Computed values

## orthorhombic Hf0.5Zr0.5O2 between TiN(111) electrodes, La on Zr's site (2.5 Å into the orthorhombic Hf0.5Zr0.5O2 from the electrode's outer plane that the polarization points towards; nearest its centre are La at 0.0 Å, O at 2.3 Å and O at 2.4 Å) in a stack
PBEsol on r2SCAN geometries results
remark: atoms' shifts narrowly missed their lab check; one small model of the interface; the stack's own moments are left out
initial-state Ti 2p binding energy shift due to the defect, for a single atom 3.6 Å from the defect centre: 0.03 eV
initial-state Zr 3d binding energy shift due to the defect, for a single atom 3.6 Å from the defect centre: 0.05 eV
initial-state Zr 3d binding energy shift due to the defect, for a single atom 3.7 Å from the defect centre: 0.04 eV

## TiN(001)/a-ZrO2/TiN(001) stack with 5.2 extra O atoms per nm², N on O's site (2.0 Å into the amorphous ZrO2 from the electrode's outer plane; nearest its centre are N at 0.0 Å, Ti at 1.8 Å and Zr at 2.1 Å) in a stack
PBEsol on r2SCAN geometries results
remark: atoms' shifts narrowly missed their lab check; one small model of the interface
average initial-state Ti 2p BE shift due to the defect for 2 atoms 3.5 Å from its center: -0.02 eV
initial-state O 1s binding energy shift due to the defect, for a single atom 3.5 Å from the defect centre: -0.10 eV